Simulation summary

DFT (PBE) predicts that ordered Sn0.25Si0.75 (Fmm2, #42) has a calculated band gap of 0.16 eV. DFT (PBE) gives the (11-20) face of Mn2SbBi (P-6m2, #187) (8.4-Å-thick slab) a mean nearest-neighbour (NN) spacing of 2.738 Å, a film thickness t from the outermost nuclear positions of 6.668 Å and a shortest interatomic distance of 2.708 Å.